## 4H-silicon carbide [P6₃mc], V_C, polytype 4H, cubic (k) C site, charge state +2, N_def = 1E20 cm^-3, carrier scattering of phonons omitted
r2SCAN + T-matrix and Boltzmann transport results
remark: this method missed its lab check on dopants that give free carriers; the defect's scattering is probably a little low; a lower structure may have been missed; this charge state may not be the stable one
lattice thermal conductivity at 300 K (perpendicular to c): 195 W/(m K)
lattice thermal conductivity at 300 K (along c): 173 W/(m K)

## vacancy-compensated, anion-doped Pca2₁ ZrO₂ with N on 3.12% of anion sites and 1.56% of O sites empty, epitaxial (001) film, -2% in-plane biaxial strain, Zr₃₂O₆₁N₂ supercell, single domain, 1 = long axis, 3 = direction of P with fluorite as reference
r2SCAN+rVV10 results
remark: not checked against measurements
piezoelectric constant e31: -0.56 C/m²
piezoelectric constant e32: -1.80 C/m²
piezoelectric constant e15: 0.01 C/m²
piezoelectric constant e24: 0.83 C/m²

## gas-phase reaction Al(NCO)3 → Al(NCO)2 + NCO
a collision-limit estimate on PBE0-D3(BJ) results
remark: not checked against measurements
log10 of an upper bound on the high-pressure rate constant in s⁻¹ (200 °C): -36.4
log10 of an upper bound on the high-pressure rate constant in s⁻¹ (300 °C): -26.7
log10 of an upper bound on the high-pressure rate constant in s⁻¹ (400 °C): -19.9

## bare Pnma-NiSi(010) (shortest cell edge along b), F atom (bonded to Si of the surface; one of 2 alike) of reacted F2 (split into 2 × F (on Si)), areal coverage of 0.89 per square nanometer
RPBE ΔSCF on r2SCAN+rVV10 geometries results
remark: its lab check passed, but had no case like this; the thin slab distorts; the surface is metastable, as it has a lower form; other products may be lower
core-level F 1s binding energy (from the Fermi level, calibrated to one measured line): 684.94 eV

## am-SiO₂ with a surface OH concentration of 4.1 per nm², O atom (in a molecule with no bond to the surface; bonded to C; accepting an H bond from O) of intact adsorbed CF3COOH, areal coverage of 0.69 per square nanometer
PBEsol ΔSCF on r2SCAN+rVV10 geometries results
remark: its lab check passed, but had no case like this; one small patch, and a learned potential made the glass; the surface is metastable, as it has a lower form
core-level O 1s binding energy (from the vacuum level of the adsorbate-free surface, calibrated to one measured line): 538.73 eV
core-level O 1s binding-energy shift (relative to the substrate's own line): 0.57 eV

## aqueous [V(OH)(H₂O)₅]⁺ ion, oct., spin mult. 4
ωB97M-V/SMD//B3LYP-D4 with no outer waters results
Wiberg bond order from V to hydroxide: 0.42
lowest Wiberg bond order from V to water: 0.21
highest Wiberg bond order from V to water: 0.23

## slab model of the tetragonal HfO₂ (101) surface (P42/nmc, free-standing, 10 cation layers), indices in the a, b, c = 3.6, 3.6, 5.2 Å setting, adsorbate-free
r2SCAN+rVV10 results
remark: not checked against measurements; the k-mesh can miss a band edge
ionisation energy (mean of both faces): 7.15 eV
electron affinity (mean of both faces): 2.42 eV
theoretical band gap (counting any surface states): 4.73 eV

## Ir(CH2CHCCH2)Cp adsorbed on Ir(211)
rev-vdW-DF2 results
remark: this method missed its lab check
formation energy (against Ir(s), CH4(g) and H2(g)): 6.42 eV

## HfF₄(100), ligand transfer F* + Si(CH3)4 → CH3* + SiF(CH3)3, which hands CH3 to a top Hf atom (originally bonded to 6 F), periodic surface cell, 1.52 nm² in area
r2SCAN+rVV10 results
length of the new C-Hf bond in the product: 2.16 Å

## the gas-phase reaction Ti(nPr)(OMe)3 → TiH(OMe)3 + propene
ωB97M(2)//PBE0-D3(BJ) results
remark: not checked against measurements
activation enthalpy at 298 K (one step): 142.8 kJ/mol

## the gas-phase dissociative ionization e⁻ + ZrOCl → ZrCl⁺ + O + 2 e⁻
CCSD(T)//ωB97X-D3(BJ) results
remark: not checked against measurements; some of this molecule's thresholds have a large triples correction
thermochemical threshold energy at 0 K: 14.56 eV

## clean Ge(001)-(2×1), reaction As (adatom) + Ge (top layer) → As (top layer) + Ge (adatom) (an adatom's exchange into the top layer), slab model with a 2.56 nm² lateral cell
r2SCAN+rVV10 results
remark: not checked against measurements
reaction energy: -0.03 eV
reaction energy (to the product, at the best site found): -0.23 eV

## non-crystalline In-Zn oxide of metal composition In:Zn = 1:1, In atom (bonded to 5 O and 1 H; to 5 O without the defect; 2.09 Å from the defect) at interstitial H (charge -1; as H on metal; nearest metals Zn at 1.6 Å, In at 2.1 Å, In at 2.3 Å, Zn at 2.6 Å and Zn at 3.1 Å)
HSE06 on r2SCAN geometries results
remark: such values missed their lab check, which had only other elements; a learned potential made the glass; usually not the lowest form at this charge; includes a lasting rearrangement of the glass
quadrupole coupling C_Q of ¹¹⁵In: 262 MHz

## AlMe3 adsorbed on bare β-Ga2O3(010), coverage 0.73 per nm², intact
HSE06-D3//r2SCAN+rVV10 results
remark: not checked against measurements; partly dissociated, with a bond stretched by over 18%; the surface is metastable, as it has a lower form; at best metastable, as a reacted form is lower in r2SCAN+rVV10
adsorption energy (against half a free Al2Me6 molecule): -2.18 eV

## loss of one I atom from adsorbed Al(CH₂CHCH₂)I₂ to the Al/Ni-terminated NiAl(110) surface, leaving Al(CH₂CHCH₂)I* and I*
harmonic transition-state theory on r2SCAN+rVV10//rev-vdW-DF2 results
remark: the same calculation in rev-vdW-DF2 missed its lab check on barriers; a bond is so stretched that an adsorbate may be little more than its pieces
log10 of the forward rate constant in s⁻¹ (200 °C): 9.8
log10 of the forward rate constant in s⁻¹ (300 °C): 10.2
log10 of the forward rate constant in s⁻¹ (400 °C): 10.5

## gaseous SnMeBr3, name: tribromo(methyl)tin
B2GP-PLYP-D3(BJ)//ωB97X-D3(BJ) results
remark: not checked against measurements
vertical ionization energy: 10.40 eV
adiabatic ionization energy: 9.80 eV
vertical electron affinity: 0.67 eV
adiabatic electron affinity: 1.94 eV
anion vertical detachment energy: 3.05 eV

## gaseous GeCl(OH)2, name: chlorodihydroxogermanium
B2GP-PLYP-D3(BJ)//ωB97X-D3(BJ) results
remark: not checked against measurements
vertical ionization energy: 9.16 eV
adiabatic ionization energy: 7.94 eV
vertical electron affinity: 2.01 eV
adiabatic electron affinity: 3.04 eV
anion vertical detachment energy: 3.95 eV

## amorphous In-Ga-Zn oxide (In:Ga:Zn = 3:1:2), O atom (bonded to 1 Ga and 3 Zn at 1.86 to 2.02 Å), defect-free, quenched sample 5
HSE06 on r2SCAN geometries results
remark: such values missed their lab check; a learned potential made the glass
quadrupole coupling C_Q of ¹⁷O: -2.42 MHz

## interstitial O in amorphous In-Ga-Zn-O with an In:Ga:Zn atomic ratio of 1:1:2, at a site where it rests at charge 0 as a peroxide ion, with O bonded to Ga at 1.89 Å, Ga at 1.97 Å, and O bonded to Zn at 2.10 Å, In at 2.14 Å, Fermi level at the conduction band minimum, against ½O2
r²SCAN results
remark: a learned potential made the glass; not checked against measurements, and a related check on crystals missed; one site in one model; includes a lasting rearrangement of the glass
formation energy (charge -2): -0.99 eV

## parallel bilayer of H-MoTe2 midway between AbA BcB and AbA CaC stacking, compressive normal stress of 8 GPa across the layers, letters run bottom to top, capital letters denote anions
r2SCAN+rVV10 results
remark: not checked against measurements
energy (enthalpy) relative to AbA BcB stacking: 85.20 meV per unit cell
interlayer spacing between the facing atomic planes: 3.035 Å

## CH₃C(CH)(CH₃)NH₂ on Co(0001)
rev-vdW-DF2 results
shortest bond from adsorbate C to surface Co: 1.94 Å
shortest bond from adsorbate H to surface Co: 1.83 Å
shortest bond from adsorbate N to surface Co: 2.08 Å
C-H bond length within the adsorbate: 1.16 Å
C-C bond length within the adsorbate: 1.54 Å
C-N bond length within the adsorbate: 1.52 Å

## reaction Ti(N(CH3)2)(Cp)* → Ti(Cp)* + N(CH3)2* on N/Ti-terminated TiN(100)
optB88-vdW//rev-vdW-DF2 results
remark: the same calculation in rev-vdW-DF2 missed its lab check; the saddle has no imaginary mode on a rigid slab
activation barrier from the adsorbed reactant: 1.77 eV

## HZO (HfZrO₄) [Pc], La(Zr) defect, polar orthorhombic phase, Hf and Zr in alternate (001) planes, charge 0, spin 1/2, about C1 symmetry, nucleus: Hf with 7 O at 2.02 to 2.27 Å, 4.02 Å from the atom with the most spin
HSE06 results
remark: a lower, rearranged state exists; the isotropic part lacks core polarization
principal ¹⁷⁷Hf hyperfine value (smallest in size): 11.0 MHz
principal ¹⁷⁷Hf hyperfine value (middle in size): 11.3 MHz
principal ¹⁷⁷Hf hyperfine value (largest in size): 25.9 MHz

## solid Ni(C6H14NO)2 (C6H14NO has SMILES CN(C)C(C)(C)C[O-]), molecular solid, Pbca (No. 61), 4 formula units per unit cell
rev-vdW-DF2 results
remark: this method missed its lab check on differences between like compounds; this functional's sublimation energies depend on the pseudopotentials
static sublimation energy (no vibrations): 128.2 kJ/mol
sublimation enthalpy at 298 K: 123.4 kJ/mol
energy to separate the crystal into unrelaxed molecules: 133.7 kJ/mol
energy change of a free molecule on relaxing from its shape in the crystal: -5.5 kJ/mol